DFT results

1. α-In2Se3-prototype monolayer AlInS2Se (top to bottom S-In-Se-Al-S), reaction coordinate s = path length over all atoms, coherent switching at fixed lattice starting with the fourfold metal below and sixfold above, polar form: fourfold metal below: r2SCAN+rVV10 (remark: not checked against measurements) vertical position of the middle anion relative to the mean of the two metal heights (positive up) at s = 4.7 Å -0.47 Å